Computed values

an extra S atom in amorphous Ti37Al27C36, in one cell, at the highest saddle of the easiest endless path, with nearby atoms Al 2.39, Al 2.41, Ti 2.45, Ti 2.45, Ti 2.55, Al 2.74 Å away, without zero-point energy / PBEsol on rescaled r2SCAN geometries (remark: not checked against measurements; for H in metallic glasses such barriers are mostly above the measured ones; a learned potential made the glass) / activation energy of permeation (per atom, from triplet S2 gas): -0.23 eV
added carbon atom in amorphous Mo2C, averaged over structural models, ZPE neglected / RPBE on rescaled r2SCAN geometries (remark: not checked against measurements; exchange with the host's own atoms wasn't searched, and may be easier; for H in metallic glasses such barriers are mostly above the measured ones; a learned potential made the glass) / activation energy of permeation (per atom, from diamond): 2.21 eV
added bromine atom in amorphous Ta36Si14N50, in one cell, at the highest saddle of the easiest endless path, with nearby atoms Si 2.23, Si 2.27, Ta 2.72, Ta 2.88, Ta 3.35, Ta 3.38, Ta 3.40 Å away, without zero-point energy / RPBE on rescaled r2SCAN geometries (remark: not checked against measurements; one hop may have a higher saddle; an unconverged hop may be higher; for H in metallic glasses such barriers are mostly above the measured ones; a learned potential made the glass) / activation energy of permeation (per atom, from Br2 gas): 3.99 eV
added argon atom in amorphous Ta4N5, in one cell, at the highest saddle of the easiest endless path, with nearby atoms Ta 2.41, N 2.42, N 2.46, N 2.46, Ta 2.47, N 2.49, N 2.60, N 2.65, Ta 2.79, Ta 2.85, Ta 2.88, Ta 3.06 Å away, without zero-point energy / r2SCAN (remark: not checked against measurements; a cell of the glass isn't fully settled; the settled glass's own saddles weren't calculated, which makes the barrier unsure; for H in metallic glasses such barriers are mostly above the measured ones; a learned potential made the glass) / activation energy of permeation (per atom, from Ar gas): 8.50 eV